1. orthorhombic MnRh2NiAl4 (space group Cmmm): SevenNet-l3i5 (machine-learned potential) volume per atom 13.2 Å³/atom
2. Sr2HfZrO6 (space group Fm-3m): r2SCAN formation enthalpy -3.58 eV/atom
3. rhombohedral TaNbCN (space group R3m): PBEsol ρλ perpendicular to the c-axis 6.786 10⁻¹⁶ Ω m², c-axis resistivity scaling figure of merit (ρ0λ) 17.56 10⁻¹⁶ Ω m²
4. monoclinic Mg4SSe3 (space group Pm), -2.4% uniaxial strain parallel to [001]: PBEsol lattice constant a 6.729 Å, lattice parameter b 4.216 Å, cell length c 7.053 Å, crystallographic density Dx 3.039 g/cm3, avg. NN distance rNN 2.503 Å, distance from selenium to the closest atom in its first coordination shell 2.543 Å
5. rhombohedral InScN2 (space group R3m): WC lowest q = 0 optical phonon frequency ν_opt (minus sign if imaginary) 103.7 cm-1
6. trigonal In3Al5N8 (space group P3m1), +1.5% uniaxial strain parallel to [0001]: PET-OMAD-S (machine-learned potential) strain energy per atom 2.400 meV atom⁻¹, axial stress under uniaxial loading (tensile positive) 4.168 GPa
7. triclinic Li2H6SeSO10 (space group P1): PBEsol (remark: without LO-TO splitting) top zone-centre optical mode 3473 cm-1
8. tetragonal WMoNbO9 (space group P4mm): r2SCAN+rVV10 (remark: doubtful: it includes the strain energy of another functional's geometry) formation enthalpy -2.14 eV/atom
9. hexagonal Ga3NO3 (space group P63/m), -0.5% isotropic strain within the (0001) plane: PET-OMAD-S (machine-learned potential) volume per atom 13.0 Å³/atom
10. cubic InMnF4 (space group P-43m): LDA (remark: not the ground state) calculated energy gap 0.00 eV
11. trigonal YInN2 (space group P3m1), in the ScInN2 lattice: GW (G₀W₀@PBE) calculated energy gap 1.55 eV
12. tetragonal CuTlSe2 (space group I-42d), -0.75% isotropic strain within the (001) plane: HSE06 calculated energy gap 0.00 eV
13. trigonal CdZnSSe (space group P3m1): PET-OMAD-S+D3(BJ) (machine-learned potential) volume per atom 22.7 Å³/atom
14. tetragonal MoWS6 (space group P4mm): PBE formation enthalpy -0.10 eV/atom
15. cubic Sc3TiN4 (space group Pm-3m): PET-MAD-S 1.6 (machine-learned potential) Hill-averaged shear modulus GH 178.0 GPa, VRH Young's modulus 422.6 GPa, C11 466.2 GPa, C12 104.3 GPa, C44 176.1 GPa
16. rhombohedral In2TeSe (space group R3m): PET-MAD-S 1.6+D3(BJ) (machine-learned potential) Hill-averaged shear modulus GH 14.37 GPa, VRH Young's modulus 36.57 GPa, C11 61.85 GPa, C12 19.97 GPa, C13 12.55 GPa, C33 37.20 GPa
17. tetragonal LiCrNbO4 (space group P4322): r2SCAN (remark: doubtful: it includes the strain energy of another functional's geometry) formation enthalpy -2.45 eV/atom
18. trigonal PbSi7C8 (space group P3m1): PBE volume per atom 11.4 Å³/atom
19. cubic AlN (space group Fm-3m), -1% uniaxial strain parallel to [111]: SevenNet-l3i5 (machine-learned potential) strain energy per atom 1.630 meV atom⁻¹, axial stress under uniaxial loading (tensile positive) -6.239 GPa
20. hexagonal InAlS3 (space group P63/mmc), P = 6 GPa: PBE (remark: without LO-TO splitting) top zone-centre optical mode 478 cm-1
21. Ge2Sb2Te5 (space group Cm), -2.4% uniaxial strain along [010]: PBEsol lattice constant a 13.38 Å, lattice parameter b 5.863 Å, cell length c 9.439 Å, crystallographic density Dx 6.480 g/cm3, avg. NN distance rNN 2.847 Å, distance from germanium to the closest atom in its first coordination shell 2.741 Å; vs experiment: unstrained Ge2Sb2Te5 (trigonal, P-3m1): density 6.441 g/cm³ (X-ray density)
22. KLaHf2O6 (space group Pmm2): PBEsol average electron effective mass 0.63 m0
23. monoclinic PtPdAu2 (space group P2/m): EAM (force field) (remark: without LO-TO splitting) top zone-centre optical mode 175 cm-1
24. tetragonal TiNiSi2 (space group P4/mmm): PBEsol N(E) within ~0.2 eV of EF 0.468 states/eV per atom, Hill-averaged shear modulus GH 53.25 GPa, VRH Young's modulus 144.7 GPa, C11 215.1 GPa, C12 174.5 GPa, C13 118.4 GPa